Simulation summary

compound	symmetry	method	result
B7Bi3As2Sb2	R3m	PET-MAD-S 1.6 (machine-learned potential)	isotropic shear modulus μ (Hill approximation) 79.20 GPa; polycrystalline Young's modulus (Hill) 186.8 GPa; C$_{11}$ 209.0 GPa; C$_{12}$ 47.27 GPa; C$_{13}$ 30.03 GPa; C$_{33}$ 241.3 GPa
TiVS$_2$	P312	MACE-MPA-0 (machine-learned potential)	isotropic shear modulus μ (Hill approximation) 89.43 GPa; polycrystalline Young's modulus (Hill) 224.9 GPa; Γ-point frequency of the computational cell's topmost phonon branch 345.4 cm⁻¹; total energy with respect to the P$\bar{3}$1m-ordered phase 3.054 meV/atom; polycrystalline Poisson's ratio ν (Hill average) 0.257; polycrystalline P-wave velocity 7.538 km/s